Simulation summary

* SnGeO4 (Cmmm), (010) surface, 9.8 Å film: DFT (PBEsol) E_surf 1.21 J m-2
* monoclinic VTi5N6(100) surface (C2/m), 18.8 Å thick film: r2SCAN meta-GGA E_surf 1.29 J m-2
* CrB-type SrSi(100) surface, 9.6 Å thick film: DFT (PBE) E_surf 0.88 J m-2
* trigonal SnSeTe(11-20) surface (P3m1), 6.2 Å thick film: DFT (PBEsol) E_surf 0.41 J m-2
* ZnGa2S4 (I-42m), (101) surface, 4.6 Å film: PBE+D3(BJ) (remark: doubtful: it includes the strain energy of another functional's geometry) E_surf 0.81 J m-2
* CdHgS2 (R3m), (11-20) surface, 6.2 Å film: PET-MAD-S 1.6 (machine-learned potential) E_surf 0.39 J m-2
* Fe2CoNi (P4/mmm), (110) surface, 6.2 Å film: MEAM (force field) E_surf 2.12 J m-2
* tetragonal NbAs(110) surface (I41md), 4.9 Å thick film: PET-OMat-S (machine-learned potential) E_surf 1.49 J m-2
* wurtzite AlAs (P63mc), (10-10) surface, 6.9 Å film: DFT-LDA (remark: doubtful: it includes the strain energy of another functional's geometry) E_surf 0.80 J m-2
* rutile CoF2(001) surface, 8.0 Å thick film: MACE-MPA-0 (machine-learned potential) E_surf 0.76 J m-2
* 9R-ZnS(11-20) surface (R3m), 7.5 Å thick film: SevenNet-l3i5 (machine-learned potential) E_surf 0.41 J m-2
* beta-Ga2O3(100) surface (C2/m), 18.2 Å thick film: DFT (PBEsol) (remark: doubtful: it includes the strain energy of another functional's geometry) E_surf 0.67 J m-2
* trigonal AlB2P2As(11-20) surface (P3m1), 8.3 Å thick film: r2SCAN meta-GGA (remark: doubtful: it includes the strain energy of another functional's geometry) E_surf 0.63 J m-2
* tetragonal ordered SrZr0.5Ti0.5O3(100) surface (I4/m), 11.2 Å thick film: DFT (PBE) (remark: doubtful: it includes the strain energy of another functional's geometry) E_surf 0.98 J m-2
* CaF2-type NiSi2(111) surface, 9.3 Å thick film: DFT (PBEsol) E_surf 1.22 J m-2
* tetragonal Ga3Os(001) surface (P42/mnm), 10.1 Å thick film: r2SCAN meta-GGA (remark: doubtful: it includes the strain energy of another functional's geometry) E_surf 2.08 J m-2
* rhombohedral ordered Mg0.5Zn0.5Te(11-20) surface (R3m), 6.6 Å thick film: DFT (PBEsol) E_surf 0.35 J m-2
* monoclinic Al2GaSb3(010) surface (Cm), 19.6 Å thick film: DFT (PBE) (remark: doubtful: it includes the strain energy of another functional's geometry) E_surf 0.50 J m-2
* B19 PdTi(001) surface, 9.8 Å thick film: optB86b-vdW (remark: doubtful: it includes the strain energy of another functional's geometry) E_surf 2.00 J m-2
* quartz (SiO2) (P3121), (0001) face, 9.1 Å thick film: r2SCAN meta-GGA (remark: doubtful: it includes the strain energy of another functional's geometry) E_surf 2.57 J m-2; vs expt.: SiO2 (quartz, P3121): mean surface energy = 0.78 J/m² (powder)
* Ta3Ge4Si2 (C2), (001) surface, 6.7 Å film: DFT (PBEsol) E_surf 2.29 J m-2
* orthorhombic Mo2Nb(100) surface (Fmmm), 6.3 Å thick film: PET-MAD-S 1.6 (machine-learned potential) E_surf 3.16 J m-2
* rhombohedral MgGeN2(11-20) surface (R3m), 9.6 Å thick film: PET-MAD-S 1.6 (machine-learned potential) E_surf 1.32 J m-2
* hexagonal MoP(11-20) surface (P-6m2), 11.2 Å thick film: DFT (PBEsol) E_surf 2.71 J m-2
* CuAu-type PtNi(110) surface, 5.7 Å thick film: DFT (PBEsol) E_surf 2.48 J m-2
* Cr2In (I4/mmm), (100) surface, 9.0 Å film: DFT (PBEsol) E_surf 2.06 J m-2
* rutile HfO2 (P42/mnm), (001) surface, 9.6 Å film: MACE-MPA-0 (machine-learned potential) E_surf 1.77 J m-2
* tetragonal NiCoHfSi2(100) surface (I-4m2), 7.4 Å thick film: DFT (PBE) (remark: doubtful: it includes the strain energy of another functional's geometry) E_surf 2.49 J m-2
* TaNbN2 (P-6m2), (11-20) surface, 7.4 Å film: DFT (PBE) E_surf 2.54 J m-2
* face-centered cubic Cu(001) surface, 14.5 Å thick film: EAM (force field) E_surf 1.35 J m-2; vs expt.: Cu (Fm-3m): mean surface energy = 1.73 J/m² (at high temperature, in vacuum or inert gas, zero creep)
* monoclinic ordered HfTa0.5Nb0.5C2(010) surface (C2/m), 8.1 Å thick film: AM05 (remark: doubtful: it includes the strain energy of another functional's geometry) E_surf 3.65 J m-2
* WMo3 (R-3m), (0001) surface, 5.4 Å film: rSCAN (remark: doubtful: it includes the strain energy of another functional's geometry) E_surf 3.38 J m-2